Simulation summary

compound & space group & theory & net spin moment [μ_B/atom] \\
\hline
InGa$_{5}$N$_{4}$ & Cmc2$_{1}$, No. 36 & r2SCAN & 0.00 \\